Computed values

V2CdCl6 (vanadium cadmium chloride) (space group C2/m), atomically thin sheet, 2-layer-thick film; r²SCAN+rVV10 (remark: not the ground state); avg. NN distance rNN: 2.503 Å; separation of the outermost nuclei along the surface normal: 8.667 Å; average spacing between neighboring layers: 5.785 Å
Hf-Cu-In compound HfCu2In (space group Fm-3m), (110) facet, 8.9 Å thick film; r²SCAN; electron work function: 4.59 eV
Ga3Al2N2Sb3 (space group Cm), (010) surface, 3.8 Å film; LDA; electron affinity: 3.77 eV
ZnAlGaSeTe3 (space group P1); PBEsol; B0: 36 GPa